amorphous Ga-Zn mixed oxide with a molar Ga-to-Zn ratio of 2:1, O atom (bonded to 2 Ga and 1 Zn; 2.69 Å from the defect) at interstitial H (charge -1; as a hydroxyl; nearest metals Ga at 2.5 Å, Zn at 2.5 Å, Zn at 2.5 Å, Ga at 3.0 Å and Ga at 3.0 Å) by HSE06 on r2SCAN geometries (remark: such values missed their lab check; a learned potential made the glass; metals trap two of the electrons; includes a lasting rearrangement of the glass) → NQCC C_Q for ¹⁷O 6.00 MHz
h-BN (No. 194), C-vacancy pair (C_B–V_N), at the measured lattice, charge -2, atom: B with 2 N at 1.47 to 1.57 Å and 1 C at 1.55 Å, 1.5 Å from the defect by r2SCAN meta-GGA → net Bader charge on B in the ground state 2.04 e, Δq_Bader(B) relative to the pristine bulk -0.18 e
otherwise H-covered Si(110), reaction SnH3* + H* → SnH2* + H2(g) (elimination from an adsorbed fragment; the group's H leaves with the other site's H) at two bonded surface atoms (Si-SnH3 and Si-H), 1.25 nm² cell by r2SCAN+rVV10 (remark: not checked against measurements; the path's product lies well above the lowest) → reverse activation energy relative to the adsorbed products 0.07 eV
(101) surface of α-cristobalite SiO2 with 4.9 Q³ silanols per nm², reaction O-H* + O-SiH2(NEt2)* → (O)2SiH2* + HNEt2 (later ligand exchange; following O-H* + SiH2(NEt2)2 → O-SiH2(NEt2)* + HNEt2; the grafted Si is bonded to one O of the surface), in-plane supercell area of 1.63 nm² by r2SCAN+rVV10 → top of the slab's occupied states referenced to vacuum before the step -6.23 eV, slab LUMO energy relative to vacuum before the reaction step -1.05 eV, slab HOMO energy vs. vacuum after reaction (any gas-phase product removed) -8.03 eV, position of the reacted slab's lowest empty electronic state relative to E_vac after release of any product gas -1.47 eV
a-Al3O3N, reaction Al-O + NH3 → Al-NH2 + H-O of one molecule with one Al-O bond, cleavage of one typical 1.77 Å bond between the attacked Al (bonded to 3 O, 1 N) and O (bonded to 3 Al, at 112° and 114° to the cleaved bond) by r2SCAN+rVV10 (remark: not checked against measurements; a learned potential made the glass; other bonds change too; the search is unsure in glasses with a metal) → energy of the unreacted molecule adjacent to the bond vs. the isolated molecule and guest-free glass 0.73 eV
adsorbate-free Cu(111), Si atom (in BrH2Si; bonded to 2 H and Br, and to 3 Cu of the surface) of reacted SiH2Br2 (split into BrH2Si (on Cu) and Br (on Cu)), adsorbed at a surface density of 1.14 × 10¹⁴ per cm² by r2SCAN on r2SCAN+rVV10 geometries (remark: other products may be lower) → Si Bader charge (ground state) 1.71 e, Bader atomic charge q(Si) in the core-hole final state, hole charge counted 0.73 e, increase in the adsorbate's Bader electron population with the core hole (an overestimate of the charge transfer) 1.05
gaseous Ru(vtms)(CO)3, name: tricarbonyl(vinyltrimethylsilane)ruthenium by B2GP-PLYP-D3(BJ)//ωB97X-D3(BJ) (remark: not checked against measurements) → vertical ionization potential 7.98 eV, adiabatic IP 7.30 eV, vertical EA 0.50 eV, AEA with rearrangement upon electron attachment 1.87 eV, anion VDE (rearranged anion structure) 2.51 eV
adsorbate-free β-Ga2O3(010), C atom (in C2H6N; bonded to 3 H and N; C-N 1.46 Å) of reacted SiH(NMe2)3 (split into C4H12N2Si (on Ga and O), H (on Ga) and C2H6N (on Ga)), adsorbed at a surface density of 0.73 × 10¹⁴ per cm² by r2SCAN+rVV10 (remark: the surface is metastable, as it has a lower form; other products may be lower) → length of the shortest carbon–hydrogen bond 1.09 Å, largest bonded C–H distance 1.10 Å, z coordinate relative to the highest non-hydrogen atom of the slab without adsorbate 2.4 Å
interstitial H in amorphous InGaZnO4 (cooled at 270 K/ps), 168-atom sample no. 5 by DD-PBE0 + transition-state theory with r2SCAN prefactors (remark: a learned potential made the glass; the activation energy is too high, to judge by measurements) → log10 of the defect diffusion coefficient in cm²/s for charge state +1 at 100 °C -14.0, log10 of the defect diffusion coefficient in cm²/s for charge state +1 at 200 °C -11.5, log10 of the defect diffusion coefficient in cm²/s for charge state +1 at 300 °C -9.9, log10 of the defect diffusion coefficient in cm²/s for charge state +1 at 400 °C -8.7
amorphous oxide with a metal composition of In:Ga:Zn = 2:3:1, In atom (bonded to 6 O; 3.62 Å from the defect) at interstitial H (charge -1; as H on metal; nearest metals Ga at 1.7 Å, Zn at 1.7 Å, Ga at 2.5 Å, In at 3.5 Å and In at 3.6 Å) by r2SCAN meta-GGA (remark: not checked against measurements; a learned potential made the glass; usually not the lowest form at this charge; includes a lasting rearrangement of the glass; without the cell's charged background, about 0.2 eV higher per unit of positive charge; with the core hole its sign may differ) → initial-state In 1s core-level shift (CLS) from the mean In binding energy in the defect-free film -0.09 eV, In 1s binding energy shift in the initial-state approximation, relative to the same atom without the defect -0.32 eV
GaAs (F-43m), Ge on As's site at the Ga core of the 30° Shockley partial, Burgers vector 1/6⟨112⟩, line along ⟨110⟩, glide plane (111), core structure: glide set, with its core atoms paired along the line, one defect per 16.0 Å of line by HSE06 on r2SCAN geometries (remark: the same calculation in r2SCAN missed its lab check in Si; includes the potential of a charged line, which depends on the cell) → defect–dislocation interaction energy, attraction counted as positive, Fermi energy 0.42 eV above the valence band edge 0.60 eV, defect–dislocation interaction energy, attraction counted as positive, Fermi energy 1.27 eV above the valence band edge 0.07 eV
reaction Ir(EtCp)(cod)* → Ir(cod)* + (EtCp)* on Ir(211) precovered with 5.5 H per nm², 1.82 nm² cell, cod: 1,5-cyclooctadiene by rev-vdW-DF2 (remark: the barrier may be far too high, as the path may not begin at the reactant's lowest pose; DFT didn't follow the whole path) → Ir-C separation at the saddle point for the dissociating bond 2.25 Å, abs(ν_imag) at the TS, rigid slab 52 cm-1, q_Bader(ads) at the TS 0.32 e, zero-point vibrational energy correction to the forward reaction barrier -0.01 eV
Y/W co-substituted Pca2₁ HfO2 (Y on 6.25% of cation sites, W on 3.12% of cation sites), stress-free, Hf29Y2WO64 SQS supercell, one configuration by r2SCAN+rVV10 → direction-averaged clamped-strain static permittivity 21.8, low-frequency dielectric constant along [100], the long axis, at constant strain 19.3, ε22(0), electronic plus ionic, at fixed strain 23.9, ε33^S (static, polar axis c) 22.2
O atom in an interstitial position near the boundary between monoclinic HfO2(001) and amorphous SiO2, 2.1 Å into the monoclinic HfO2 from interface 1, bonded to 1 O at charge +2, bonded to 1 Hf + 2 Si at charge -2 by HSE06 hybrid DFT (remark: one site in one model; a metastable level; includes a wider rearrangement of the stack; the defect moves or rebonds away from this site; not converged with the cell's size; its depth differs with its charge; this method missed its lab check) → thermodynamic transition level ε(+1/0) referenced to the valence band maximum of monoclinic HfO2 1.19 eV, (+1/0) trap depth below the conduction band of monoclinic HfO2 (EC − ET) 4.50 eV, Fermi level above the amorphous SiO2 VBM at which charge states +1 and 0 have equal formation energy 1.73 eV, (+1/0) charge transition level below the CBM of amorphous SiO2 5.74 eV
amorphous In-Ga-Zn oxide (In:Ga:Zn = 5:1:6), metal with a share of the trapped electrons at an O vacancy holding one H (charge -1; with two electrons trapped on metals) by LAK ΔSCF on r2SCAN geometries (remark: not checked against measurements; a learned potential made the glass; most sites may ionize in a larger cell; some sites aren't minima in HSE06; some sites include a lasting rearrangement of the glass; most sites are probably less stable than at charge +1) → 1σ width of the In 3d core-level shift (CLS) distribution for the 29 sites where that species is In 0.28 eV
Al-terminated NiAl(100) slab with one Ni atom substituted for Al in its uppermost atomic plane by BEEF-vdW on rescaled rev-vdW-DF2 geometries (remark: the same calculation in rev-vdW-DF2 missed its lab check on pure metals; the clean slab may be magnetic) → E_f(Ni_Al) referenced to solid Al and FM bulk Ni 0.12 eV